HSE06+D3 gives CdGaSbS (No. 160) a volume of 26 Å³/atom.
HSEsol predicts that Cd2Sn2Sb3P (C2) has a volume of 31 Å³/atom.
r2SCAN+rVV10 predicts that Pd2Se3 (Pmmn) has a volume of 24 Å³/atom.
DFT (r2SCAN) predicts that CuBe2GaS4 (No. 82) has a volume of 16 Å³/atom.
DFT (r2SCAN) gives Ga3PSe3 (Pmn21) a volume of 24 Å³/atom.
DFT (r2SCAN) gives Fe3Ni13 (No. 123) a volume of 11 Å³/atom.
r2SCAN+U+rVV10 predicts that Y3VO6 (No. 206) has a volume of 14 Å³/atom.
DFT (r2SCAN) predicts that Pd7SbAs2 (I4/mmm) has a volume of 17 Å³/atom.
DFT (r2SCAN) gives BaOsSi (P4/nmm) a volume of 29 Å³/atom.
DFT (r2SCAN) predicts that ScOs3B2 (No. 191) has a volume of 13 Å³/atom.
DFT (r2SCAN) predicts that Sm6NpO12 (No. 148) has a volume of 15 Å³/atom.
DFT (r2SCAN) gives Y3Al4 (No. 71) a volume of 23 Å³/atom.